Calculated properties

Substitutional Ti on the Si site in β-N₄Si₃ in P6₃/m, #176 (charge -2, spin 1, about Cs symmetry, nucleus: N with 3 Si at 1.72 to 1.76 Å, 3.25 Å from the atom with the most spin) was studied in HSE, where its isotropic ¹⁴N hfcc equals 4.62 MHz, its b(¹⁴N) in A∥ = a + 2b equals 0.37 MHz, its CQ(¹⁴N) equals -2.30 MHz, its EFG asymmetry (Vxx − Vyy)/Vzz equals 0.23, its spin-up minus spin-down electron count in the atom's Voronoi cell equals 0.023 electrons and its net s-electron spin within the atom's projector augmented-wave sphere equals 0.003 electrons.